Simulation summary

formula & space group & case & theory & remark & result & experimental value \\
\hline
Nb2RhCo & No. 123 & - & DFT-HSE06 & - & electronic density of states near the Fermi level (within about 0.2 eV) 0.725 states/eV per atom & - \\
hcp Ag & No. 194 & (10-11) surface, d_slab = 8.8 Å & BEEF-vdW & - & electronic density of states near the Fermi level (within about 0.2 eV) 0.288 states/eV per atom & - \\
NbAu2Zn3 & No. 123 & neutral Nb vacancy (VNb), 24-atom supercell, referenced to the pure elements & r²SCAN+SOC & - & formation enthalpy 1.89 eV & - \\
ScZrSnC & No. 187 & (11-20) surface, d_slab = 8.3 Å & PET-OMAD-S (machine-learned potential) & - & surface energy γ 1.81 J/m2 & - \\
rutile-type CaCl2 & - & (101) surface, d_slab = 10.4 Å & DFT-HSE06 & - & calculated VBM–CBM gap 6.29 eV & bulk CaCl2 (Pnnm): band gap 10.5 eV (single crystal, XPS and quantum yield) \\
V5Cu & No. 65 & (010) surface, d_slab = 6.0 Å & r²SCAN+rVV10 & - & surface energy γ 3.45 J/m2 & - \\
CsVAs2S7 & No. 5 & - & DFT-HSE06 & - & calculated VBM–CBM gap 2.32 eV & - \\
W8Ru & No. 139 & (100) surface, d_slab = 9.4 Å & DFT-HSE06 & - & calculated VBM–CBM gap 0.00 eV & - \\
CaHfIr & No. 129 & Nb-on-Hf substitution (NbHf), sublattice concentration 1/8 & r²SCAN-L & doubtful: it includes the strain energy of another functional's geometry & substitution energy 0.79 eV & - \\
Sr2PtPd3Ga4 & No. 115 & neutral Pd vacancy (VPd) (4-fold site), 30-atom supercell & TPSS & - & electronic density of states near the Fermi level (within about 0.4 eV) 0.492 states/eV per atom & - \\
Ca2Al2O5 & Ima2 & Zn substituting for Al (6-fold site), 1 in 8 & DFT-PBEsol & - & substitution energy 5.82 eV & - \\
Mn5Si3-type Y5Si3 & - & Ca-on-Y substitution (CaY) (15-fold site), 5% Ca substitution & DFT-r2SCAN & - & cell parameter a 8.451 Å; c lattice constant 6.438 Å; mean dopant–neighbour distance over the 15 closest atoms 3.535 Å; ΔV/V (per-atom volumes) 0.482 % & - \\